Calculated properties

Task: estimate the r2SCAN result for BiSn3Pt4Ba2 (space group P-4m2).
Answer: field gradient Vzz (Ba) -2.04 ×10²¹ V/m², field gradient's asymmetry (Ba) 0.53, quadrupole coupling size (Ba) 11.6 MHz, highest NQR line (Ba) 6.08 MHz, field gradient Vzz (Bi) -36.6 ×10²¹ V/m² and field gradient's asymmetry (Bi) 0.00

Task: estimate the r2SCAN result for Sn3AgY (space group Pbcm).
Answer: plasma frequency 3.94 eV, rms Fermi velocity 5.88 ×10⁵ m/s, resistivity times mean free path 20.8 ×10⁻¹⁶ Ω m², lowest plasma frequency 3.08 eV, highest plasma frequency 4.34 eV and resistivity times mean free path along best axis 18.0 ×10⁻¹⁶ Ω m²

Task: estimate the r2SCAN+U result for Co3O5B (space group Pbam).
Answer: elastic constant (C11) 366 GPa, elastic constant (C12) 139 GPa, elastic constant (C13) 131 GPa, elastic constant (C22) 339 GPa, elastic constant (C23) 97.8 GPa and elastic constant (C33) 279 GPa

Q: What does r2SCAN give for CrV14Ti (space group Cmmm)?
A: The formation energy is 0.0 eV per atom.

Task: estimate the r2SCAN result for AlFeVC (space group P-3m1).
Answer: formation energy -0.3 eV per atom

Q: What does r2SCAN give for gallium niobate (GaNbO4) (space group Pnc2)?
A: The elastic constant (C44) is 56.3 GPa, the elastic constant (C55) is 52.3 GPa and the elastic constant (C66) is 98.8 GPa.

Q: What does r2SCAN+rVV10 shifted to the HSE06 gap give for USr2Tl3S6 (space group C2/m)?
A: The calculated onset above band gap is 0.59 eV, the onset of direct absorption at 10 per μm is 3.17 eV, the direct absorption at 589 nm is 0.00 per μm and the efficiency of an ideal solar cell 0.5 μm thick by direct absorption is 6.0 %.

Q: What does r2SCAN give for In3Ag (space group Pm-3m)?
A: The unscreened plasma energy of free electrons is 6.75 eV, the lowest plasmon is 10.43 eV, the plasmonic quality −ε1/ε2 at 633 nm is 1.5, the sunlight absorbed by an opaque piece is 19 %, the daylight through a 10 nm film is 18 % and the mean interband ε2 from 800 to 2500 nm is 44.